Compound; Symmetry; System; Method; Remark; Result
molybdenum; Im-3m; ordered alloy with La substituting for 1 of 16 Mo atoms, Mo15La cell in Pm-3m, no net charge, uniaxial-stress tension in [100], other stress components zero; DFT (r2SCAN); -; "volume change (at 10.5% tensile strain) 5.2 %; volume change (at 11.2% tensile strain) 5.4 %; volume change (at 11.9% tensile strain) 5.5 %; volume change (at 12.5% tensile strain) 5.6 %"
O vacancy near the amorphous SiO2/β-Ga2O3(-201) interface; -; site 1.7 Å inside β-Ga2O3, measured from interface 2, coordinated by 3 Ga; HISS; "one site in one model; a metastable level in HSE06; includes a wider rearrangement of the stack; the same calculation in HSE06 missed its lab check"; transition level above valence band of β-Ga2O3 (+1/0) 3.66 eV